amorphous In-Ga-Zn oxide (In:Ga:Zn = 2:3:1), O atom (bonded to 2 In and 2 Zn; 2.82 Å from the defect) at an O vacancy (charge 0; the missing O was bonded to 2 Ga and 1 Zn; nearest metals Ga at 1.5 Å, Zn at 1.8 Å, In at 2.5 Å, Ga at 3.0 Å and Zn at 3.2 Å)
functional: DFT-r2SCAN
remark: not checked against measurements; a learned potential made the glass; with the core hole its sign may differ
initial-state contribution to the O 1s binding energy shift from the average over O atoms in the defect-free film: -0.32 eV
defect-induced initial-state shift in the O 1s binding energy of the same atom: 0.06 eV

beta-gallia (C2/m), $\mathrm{W_{Ga}}$ center, charge 0, spin 3/2, on the Ga site with 6 O at a mean 2.00 Å, about Cs symmetry, nucleus: Ga with 4 O at 1.83 to 1.86 Å, 3.36 Å from the atom with the most spin, mean of 2 alike
functional: PBEsol on HSE06 geometries
remark: the isotropic part lacks core polarization
gallium-69 contact hyperfine constant: 48.5 MHz
axial hyperfine coupling constant b of ⁶⁹Ga (with A∥ = a + 2b): 0.95 MHz

beta-silicon nitride (P6$_3$/m), $\mathrm{B_{Si}}$–$\mathrm{V_{N}}$ pair, on N bonded to 3 Si at 1.73 Å on average, magnetization 1 μB per cell at charge +1 and 0 μB per cell at charge 0
functional: DD-r²SCAN
remark: one charge is never the lowest (negative U)
mass-weighted lattice relaxation ΔQ between the +1 and 0 charge states: 2.85 amu^½ Å
peak atomic displacement for the +1/0 charge-state pair: 0.36 Å

La atom dissolved interstitially in amorphous La$_2$Si$_2$O$_7$, net charge +1, mean of per-cell minimum-energy sites
functional: DFT-r2SCAN
remark: a learned potential made the glass
q$_{Bader}$(La): 2.17 e
total magnetisation: 0.0 μ_B

uncovered (110) surface of GeO$_2$ with the rutile structure, ordered monolayer of the alcohol C12H26O (R-OH → RO* + H*, R = dodecyl, H* on a surface anion), 3.74 molecules/nm², 2 per cell
functional: rev-vdW-DF2
remark: not checked against measurements; sensitive to the slab's thickness; protons moved, so the layer isn't quite the equation's product
average reaction energy per adsorbate (uncoated surface and gas as reference, negative = favourable): -2.38 eV
monolayer formation energy per unit area from the uncoated surface and the gas (negative if favourable): -8.9 eV/nm²

4H-SiC (P63mc), Be on Si's site next to vanadium (V, which isn't a vacancy) on Si's site, 4H polytype, charge -2, spin 1/2, on the hexagonal site of Si and the quasi-cubic site of Si, about Cs symmetry, nucleus: Si with 4 C at 1.85 to 1.89 Å, 2.96 Å from the atom with the most spin, mean of 2 alike
functional: r²SCAN on HSE06 geometries
Voronoi spin population of the atom: 0.008 electrons

an O vacancy with added H near the interface of amorphous HfO2 on amorphous Al2O3, 0.9 Å into the amorphous Al2O3 from interface 1
functional: DFT-r2SCAN
remark: one site in one model; a lower structure may be missing; not checked against measurements
E$_{reaction}$ (passivation, H$_2$ reservoir) at E$_F$ = E$_{midgap}$ of amorphous HfO$_2$, negative for exothermic: -0.76 eV

IGZO (P2/m), $\mathrm{N_{O}}$–$\mathrm{Zn_{Ga}}$ pair, cation-ordered model, O sublattice site surrounded by 2 Ga + 2 Zn at 1.99 Å on average, spin moment 2 μB at charge 0 and 1 μB at charge -1, higher-energy local minimum at charge -1
functional: DFT-r2SCAN
remark: one charge is never the lowest (negative U); the pair isn't bound at some charges; such values missed their lab check
emission FWHM at 0 K for electron capture in charge state 0: 0.41 eV

C (Fd-3m), S on C's site next to S on C's site, in its lowest form at each charge
functional: DD-r²SCAN
V$_{rel}$ (q = 0): 15.5 Å3
slope of the defect formation energy versus biaxial strain in the (001) plane (tensile positive) for charge state 0: -810 meV/%
strain sensitivity of the defect formation energy under [110] uniaxial tensile stress, signed minimum over orientations (q = 0): -549 meV/%
strain derivative of the defect formation energy for uniaxial stress along [110] (tensile strain positive), charge state 0, maximum over defect orientations: -252 meV/%

reaction Al(N(CH3)2)2(Cp)* → Al(N(CH3)2)2* + (Cp)* on Al/Cu-terminated η2-CuAl(001) (axes b < c < a)
functional: harmonic transition-state theory on optB88-vdW//rev-vdW-DF2
remark: the same calculation in rev-vdW-DF2 missed its lab check on barriers; an adsorbate's ring lies on the surface, and has nearly left its metal; the barrier may be too low, as DFT didn't follow the whole path
log10(k$_f$/s⁻¹) at 200 °C: 5.4
log10(k$_f$/s⁻¹) at 300 °C: 7.0
log10(k$_f$/s⁻¹) at 400 °C: 8.2

gaseous Ta(vinyl)Cl4, name: tetrachloro(vinyl)tantalum
functional: binary-encounter-Bethe (BEB) theory on G0W0 levels//ωB97X-D3(BJ)
remark: not checked against measurements
total electron-impact ionization cross section at 12 eV: 0.413 Å²
total electron-impact ionization cross section at 15 eV: 3.33 Å²
total electron-impact ionization cross section at 20 eV: 9.11 Å²
total electron-impact ionization cross section at 30 eV: 16.7 Å²
total electron-impact ionization cross section at 50 eV: 22.4 Å²
total electron-impact ionization cross section at 70 eV: 23.3 Å²

gaseous Zr(allyl)Cl3, name: (allyl)trichlorozirconium
functional: G0W0@ωB97X-D3(BJ)//ωB97X-D3(BJ)
remark: not checked against measurements
electron binding energy of occupied level 1, numbered downward from the highest with degenerate levels taken together: 9.2 eV
electron binding energy of occupied level 2, numbered downward from the highest with degenerate levels taken together: 11.3 eV
electron binding energy of occupied level 3, numbered downward from the highest with degenerate levels taken together: 11.7 eV
electron binding energy of occupied level 4, numbered downward from the highest with degenerate levels taken together: 12.2 eV
electron binding energy of occupied level 5, numbered downward from the highest with degenerate levels taken together: 12.4 eV
electron binding energy of occupied level 6, numbered downward from the highest with degenerate levels taken together: 12.8 eV